DFT results

crystal  symmetry  system  theory  remark  result
orthorhombic InLa3O6  No. 36  (100)-oriented surface, terminated by half a layer of O over La, half a layer of O and LaInO2, from the bulk band edges  DFT (r2SCAN)  -  E_vac − E_VBM 5.70 eV
tetragonal Cu2Pd9Nb  No. 123  neutral palladium vacancy, Wyckoff position 2e at (0, 0.5, 0.5), Pd-rich limit  DFT (r2SCAN)  -  E_f 1.27 eV
rhombohedral Fe2TmO4  No. 166  -  DFT (r2SCAN)  -  formation energy per atom -2.41 eV per atom
monoclinic MnSe2O5  No. 15  (001)-oriented surface, terminated by Se over O, from the bulk band edges  r²SCAN+U  -  electron affinity (EA) 3.00 eV
tetragonal SnMgAg2S4  No. 82  nitrogen incorporated on the sulfur sublattice  r²SCAN with HSE06 band edges  -  zero-phonon line (ZPL) for electron capture at q = 0 1.06 eV; reorganization energy for electron capture by the q = 0 defect 0.21 eV; ⟨ħω⟩ (e⁻ capture, initial q = 0) 39 meV; lower bound on the HR factor for electron capture at charge 0 5.4; classical electron capture barrier ΔE_b (initial charge 0) 0.86 eV; emission peak energy for radiative electron capture in charge state 0 0.85 eV
chalcopyrite AlAgS2  -  chlorine incorporated on the sulfur sublattice  r²SCAN with HSE06 band edges  -  emission FWHM at 300 K for hole capture in charge state 0 0.52 eV
baddeleyite-type HfO2  -  zirconium–fluorine defect pair (Zr_Hf–F_i)  hybrid DFT (HSE06)  Zr_Hf–F_i(+1) can rearrange into a lower defect; Zr_Hf–F_i can rearrange into a lower defect; shallow levels aren't counted  most positive stable charge state 1 e
monoclinic BaVO6P  No. 14  (001)-oriented surface, terminated by O over BaV, from the bulk band edges  hybrid DFT (HSE06)  -  electron affinity (EA) 4.11 eV